Crystal & Symmetry & Functional & Result & lab value \\
\hline
hexagonal close-packed yttrium(20-23) slab & - & r²SCAN & work function 2.92 eV & Y (hcp, P63/mmc): work function = 3.1 eV (polycrystal) \\
Sr2Co2O5 & Cc & r²SCAN & shear modulus 46 GPa; Young's modulus 121 GPa & - \\